trigonal B2 Ca1 F2 O3 (space group P31m) by DFT-r2SCAN -> magnetic moment 0.00 μB/atom